Computed values

compound & system & method & result \\
\hline
wurtzite AlN & S-Zr pair (S_N–Zr_Al), charge +1, spin 1/2, about Cs symmetry, nucleus: Al with 4 N at 1.86 to 1.96 Å, 2.84 Å from the atom with the most spin & PBEsol on HSE06 geometries & quadrupole coupling eQVzz/h of ²⁷Al -5.32 MHz; net spin on the atom (in its Voronoi cell) 0.021 electrons \\
sapphire (Al2O3) & C-C pair (C_Al–C_Al), charge +3, spin 1/2, about C1 symmetry, nucleus: Al with 5 O at 1.82 to 1.99 Å, 1.99 Å from the atom with the most spin & HSE & quadrupole coupling eQVzz/h of ²⁷Al 8.09 MHz; field-gradient asymmetry η 0.83; net spin on the atom (in its Voronoi cell) -0.006 electrons; net s spin on the atom (in its PAW sphere) -0.002 electrons; net p spin on the atom (in its PAW sphere) -0.003 electrons; net d spin on the atom (in its PAW sphere) -0.002 electrons \\